Simulation summary

According to r2SCAN, InGeI3 (Cmcm) has an electron effective mass m* of 0.33 m_e.